With rev-vdW-DF2, we obtain for Cd₄HgSeTe₄ (100) in No. 44 (d_slab = 9.1 Å) an ionization potential (IP) of 5.4 eV. With GGA-PBEsol, we obtain for the (001) surface plane of strontium chromium nitride (Sr₂CrN₃) in No. 2 (d_slab = 18.1 Å) an ionization potential (IP) of 3.4 eV. With HSE, we obtain for SnPo (110) in No. 216 (d_slab = 10.2 Å) an ionization potential (IP) of 5.1 eV. Calculations on the (001) surface of SrScAgTe3 in P21/m (9.5 Å film) with AM05 yield an ionization potential (IP) of 5.0 eV. Calculations on the (100) surface plane of titanium platinum nickel silicide (Ti₃Pt₂NiSi₃) in No. 44 (d_slab = 8.1 Å) with HISS yield an ionization potential (IP) of 4.4 eV. With GGA-PBEsol, we obtain for the (100) surface plane of hafnium zirconium tin sulfide (HfZrSn₂S₈) in No. 119 (d_slab = 12.5 Å) an ionization potential (IP) of 6.0 eV. With rev-vdW-DF2, we obtain for the (11-20) surface plane of indium gallium phosphide (InGaP₂) in No. 156 (d_slab = 8.0 Å) an ionization potential (IP) of 5.6 eV. With DFT-LDA, we obtain for a neutral Br vacancy in a sheet of ZrSHBr (48-atom cell) (remark: doubtful) an ionization potential (IP) of 6.2 eV. Calculations on the (100) surface plane of beryllium cadmium telluride (Be₄CdTe₅) in No. 119 (d_slab = 6.1 Å) with HSE yield an ionization potential (IP) of 5.2 eV. Calculations on the (10-10) surface plane of lead cadmium selenide (PbCdSe₂) in No. 186 (d_slab = 11.0 Å) with HSE06@PBE yield an ionization potential (IP) of 5.7 eV. Calculations on a nanosheet of Ag₂TeI₆ with EV93 yield an ionization potential (IP) of 5.6 eV. Calculations on the (11-20) surface plane of cobalt rhodium fluoride (CoRhF₆) in No. 148 (d_slab = 5.0 Å) with HSE yield an ionization potential (IP) of 9.1 eV. With r2SCAN+D4, we obtain for the (100) surface of K4AgCl5 in I4 (19.1 Å film) an ionization potential (IP) of 5.5 eV. Calculations on the (110) surface plane of potassium manganese hydride (K₂MnH₆) in No. 225 (d_slab = 8.6 Å) with DFT-LDA yield an ionization potential (IP) of 5.7 eV. Calculations on the (110) surface of NaTl2AlF6 in Fm-3m (5.9 Å film) with DFT-LDA yield an ionization potential (IP) of 7.2 eV. Calculations on the (010) surface plane of rubidium thallium cadmium selenide (RbTlCdSe₂) in No. 12 (d_slab = 6.6 Å) with GGA-PBEsol yield an ionization potential (IP) of 4.1 eV. With HSE, we obtain for the (110) surface of K3NbSe2Te2 in Fmm2 (20.2 Å film) an ionization potential (IP) of 5.6 eV. With GGA-PBEsol, we obtain for BaYNO (100) in No. 29 (d_slab = 10.7 Å) an ionization potential (IP) of 2.7 eV. With HSE, we obtain for Cs₂CaClI₃ (010) in No. 71 (d_slab = 12.1 Å) an ionization potential (IP) of 6.3 eV. Calculations on the (010) surface plane of magnesium mercury sulfide (MgHgS₂) in No. 8 (d_slab = 5.7 Å) with r²SCAN yield an ionization potential (IP) of 5.9 eV. With HSEsol, we obtain for the (001) surface plane of calcium tungsten oxide (Ca₂WO₅) in No. 5 (d_slab = 21.5 Å) an ionization potential (IP) of 6.3 eV. Calculations on a (10-10)-oriented film of rubidium sodium rhodium bromide (Rb₂NaRhBr₆) (approximately 13 Å thick, indexed in the ordered unit cell, with Cs on the outermost Rb sites) with DFT-LDA yield an ionization potential (IP) of 5.2 eV. Calculations on BaVAs₂O₈ (100) in No. 12 (d_slab = 4.1 Å) with HSE12s (remark: doubtful: this k-mesh is coarse for a metal) yield an ionization potential (IP) of 7.5 eV. Calculations on Sr₄BiTe₂Br (100) in No. 139 (d_slab = 9.9 Å) with GGA-PBEsol yield an ionization potential (IP) of 3.6 eV. With DFT-LDA, we obtain for a nanosheet of indium niobium oxide (InNbO₃) in No. 148 (4 monolayers) an ionization potential (IP) of 4.3 eV. Calculations on the (11-20) surface plane of barium strontium oxide (BaSrO₂) in No. 187 (d_slab = 7.3 Å) with GGA-PBEsol yield an ionization potential (IP) of 2.0 eV. With HSE12, we obtain for the (110) surface plane of indium gallium aluminum nitride (InGa₂Al₂N₅) in No. 107 (d_slab = 8.6 Å) an ionization potential (IP) of 5.1 eV. With r²SCAN, we obtain for Fr₂TeS₂ (110) in No. 36 (d_slab = 19.2 Å) an ionization potential (IP) of 3.7 eV. With rVV10, we obtain for a nanosheet of PbAt₂ in No. 166 (1 ML) an ionization potential (IP) of 6.0 eV. With rVV10, we obtain for a nanosheet of cadmium manganese bromide (CdMn₂Br₆) in No. 162 (2 monolayers) an ionization potential (IP) of 6.2 eV. Calculations on the (11-20) surface of HgIn4P4S in R3m (4.2 Å film) with HSE yield an ionization potential (IP) of 5.9 eV. With r2SCAN+D4+SOC, we obtain for a nanosheet of AlAsSiS in No. 156 (1 ML) (remark: doubtful) an ionization potential (IP) of 5.9 eV.